{"formula": "In3AlP3Bi", "sg": "R3m, No. 160", "xc": "revTPSS", "remark": "doubtful: the gap is so narrow that the bands may be crossed or inverted", "calculated smallest direct gap [eV]": 0.086}
{"formula": "BiAg2NaBr3Cl3", "sg": "P1, No. 1", "xc": "DFT (r2SCAN)", "calculated band gap [eV]": 2.88}
{"formula": "Ag3CoC6P6", "sg": "P-31m, No. 162", "xc": "DFT (LDA)", "remark": "doubtful: it relaxed to a cell whose proportions differ from the given one's by over 8%", "mean electron effective mass [electron masses]": 3.31}
{"formula": "MoZrN2", "sg": "P-6, No. 174", "xc": "r²SCAN+SOC", "density of states within about 0.4 eV of the Fermi level [states/eV per atom]": 0.197}